Calculated properties

We ran r²SCAN+rVV10 on the (311) surface of CdZnSb4 in F222 and found that its surface energy is 0.5 J/m^2.

When a (310) slab of tetragonal AlSbO₄ (aluminum antimonate) in I4₁md, no. 109 is calculated with r2SCAN (remark: may be polar), the surface energy is 1.7 J/m^2.